Task: estimate the PBEsol ΔSCF on r2SCAN+rVV10 geometries result for a surface N atom (bonded to 2 H and 2 Si; donating an H bond to Br; 1.0 Å below the adsorbate-free surface's top heavy atom) beside reacted HBr (split into Br (with no bond to the surface) and H (on N)) on amorphous Si3N4 slab terminated by NH2 (4.3 nm⁻²) and NH (4.3 nm⁻²) (surface coverage 0.86 nm⁻²) (remark: its lab check passed, but had no case like this; one small patch, and a learned potential made the glass; the surface is metastable, as it has a lower form; other products may be lower).
Answer: binding energy E_b of the nitrogen 1s level with respect to the vacuum level of the surface without adsorbates (calibrated to one measured line) 403.45 eV and ΔE_B(N 1s) relative to the substrate line 2.29 eV

Q: What does HSE06 ΔSCF on r2SCAN+rVV10 geometries give for an N atom (in C2H8NOSi; bonded to 2 C and Si) of the adsorbed product of the step O-SiH(NMe2)2* + H2O → O-SiH(NMe2)(OH)* + HNMe2 (earlier: SiH(NMe2)3 binds at O-H and loses NMe2 as HNMe2) on (101)-oriented α-cristobalite SiO2 with a single-silanol surface concentration of 4.9 × 10¹⁴ cm⁻² (surface coverage 0.61 nm⁻²) (remark: its lab check passed, but had no case like this; the product may have lower forms)?
A: The binding energy E_b of the nitrogen 1s level with respect to the vacuum level of the surface without adsorbates (calibrated to one measured line) is 404.26 eV.